CHCCH(CH)O adsorbed on Rh(100) by optB88-vdW//rev-vdW-DF2 (remark: the same calculation in rev-vdW-DF2 missed its lab check) -> formation energy w.r.t. CH4(g) + H2O(g) + H2(g) 4.49 eV
CH3O/Ru(10-15) precovered with tmm at a density of 2.2 nm⁻², 1.35 nm² cell, tmm: trimethylenemethane by rev-vdW-DF2 (remark: this method missed its lab check on clean surfaces; the layer rearranges into a lower form than its reference; the search may have missed a lower arrangement of the layer) -> formation energy w.r.t. CH4(g) + H2O(g) + H2(g) 0.15 eV, shift in adsorption energy vs. the clean surface (positive if weaker) 0.18 eV